Crystal  Symmetry  System  Theory  Calculated E_LUMO − E_HOMO [eV]
MgZn5S3Te3  Pm, no. 6  copper replacing zinc (Cu(Zn)) (site 2 of 5), 1 in 10  LDA  0.000